HSE run on ScRuC2 (space group P4/nmm) finished: electronic density of states near the Fermi level (within about 0.4 eV) = 0.393 states/eV per atom
r²SCAN run on Hf6 N2 O1 (space group #162), P-on-N substitution, site fraction 1/6 finished: electronic density of states near the Fermi level (within about 0.4 eV) = 0.574 states/eV per atom
GGA-PBEsol run on Ga1 Pd4 Sn1 Zn2 (space group #123), neutral Pd vacancy defect, calculated in a cell of 32 atoms finished: electronic density of states near the Fermi level (within about 0.4 eV) = 0.376 states/eV per atom
MS-B86bl run on Ag2 Cu3 (space group #84) finished: electronic density of states near the Fermi level (within about 0.4 eV) = 0.286 states/eV per atom
vdW-DF3-opt1 run on LaY2In (space group I-4m2) finished: electronic density of states near the Fermi level (within about 0.4 eV) = 1.222 states/eV per atom
GGA-PBEsol run on V3B2 (space group P4/mbm), Br substituting for B, 1 in 12 finished: electronic density of states near the Fermi level (within about 0.4 eV) = 0.401 states/eV per atom
HSE run on Nb1 Pd1 Pt1 Rh1 (space group #119), neutral Rh vacancy defect, calculated in a cell of 32 atoms finished: electronic density of states near the Fermi level (within about 0.4 eV) = 0.451 states/eV per atom
MS-PBEl run on Pt5ZnAl2 (space group Cmmm) finished: electronic density of states near the Fermi level (within about 0.4 eV) = 0.206 states/eV per atom